Simulation summary

CsCl-type NiMn, +4.5% axial strain in the [111] direction by MACE-MPA-0 (machine-learned potential) → lowest optical phonon at the zone centre (negative if imaginary) 184.3 cm⁻¹
Ag1 Se4 Si1 Tl1 in No. 82 by GGA-PBEsol → lowest optical phonon at the zone centre (negative if imaginary) 43.56 cm⁻¹
Au1 O2 Sc1 in No. 194 by GGA-PBEsol → formation energy -2.28 eV per atom
Al1 Pt2 Sr1 Ti1 in No. 119 by GGA-PBEsol (remark: without LO-TO splitting) → highest zone-center phonon 309 cm⁻¹